First-principles data

When the reaction SiCl4(g) → SiCl3* + Cl* (dissociative adsorption) at two neighbouring top atoms (bare Si and bare Si) on otherwise H-covered Si(111) (1.15 nm² cell) is calculated with RPBE//r2SCAN+rVV10 (remark: r2SCAN+rVV10 missed its lab check on barriers), the activation barrier from the adsorbed state is 0.59 eV, the transition-state energy relative to the separated reactants is 0.79 eV, the activation energy of the reverse reaction is 2.44 eV and the overall energy barrier (largest rise from any state to a later one) is 0.79 eV.
When the reaction PH3 → PH2* + H* (with the H going to the surface's O, opening one of the surface's Si-O bonds) on a-SiO2 in the dried state (surface concentration of free OH: 1.4/nm²) with Si sites that are strained and exposed (1.45 nm² surface unit cell) is calculated with optB88-vdW//r2SCAN+rVV10 (remark: r2SCAN+rVV10 missed its lab check on barriers; one patch of a glass that a learned potential made; the slab has a lower form), the Ea from the adsorbed state is 0.93 eV and the transition-state energy relative to the separated reactants is 0.25 eV.